Simulation summary

r2SCAN+rVV10 predicts that monoclinic Cs8Br3Cl4 (C2/m, no. 12) has a hole effective mass at 3° from the normal to the ab plane of 3.0 mₑ, an effective hole mass parallel to b of 3.0 mₑ and a hole effective mass at 3° from the a axis of 3.1 mₑ. DFT (r2SCAN) gives monoclinic V2RuKO8 (C2/m, no. 12) an effective hole mass parallel to b of 2.3 mₑ and a hole effective mass at 20° from the a axis of 18 mₑ. DFT (r2SCAN) gives orthorhombic Zr6BCl14 (Cmce, no. 64) an a-axis hole mass mh,a of 2.2 mₑ and a c-axis hole mass mh,c of 2.9 mₑ. DFT (r2SCAN) gives triclinic Ag6CaF12 (P-1, no. 2) a mh* (14° from b) of 4.9 mₑ, an effective hole mass along a direction tilted 18° from the normal to the b–c plane of 18 mₑ and a hole effective mass at 3° from the normal to the ab plane of 46 mₑ.